Simulation summary

Al3RuTaTi (#38)
functional: GGA-PBEsol
frequency of the lowest Γ-point optical mode (negative values denote imaginary frequencies): 112.6 1/cm

BeSeTe4Zn4 (#44), (001) in-plane biaxial strain of -1.5%
functional: r²SCAN
frequency of the lowest Γ-point optical mode (negative values denote imaginary frequencies): 45.89 1/cm
mean clamped-ion dielectric constant: 7.444
static refractive index n(0) averaged over directions: 2.728